Computed values

H at an interstitial site in amorphous InGaZnO<sub>4</sub> formed by cooling at 3 K/ps (charge -1, H coordinated by Zn at 1.63 Å and In at 1.83 Å, nearest-neighbour O of H at 2.63 Å) was studied in DFT (r2SCAN) (remark: a learned potential made the glass; this method's wavenumbers just missed their lab check), where its wavenumber of the stiffest harmonic H mode equals 1788 cm^-1 and its Q<sub>B</sub>(H) equals -0.42 e.